Compound & Symmetry & Functional & Net moment [μB per atom] \\
\hline
NaKTeS2 & Cmc21, No. 36 & r2SCAN meta-GGA & 0.00 \\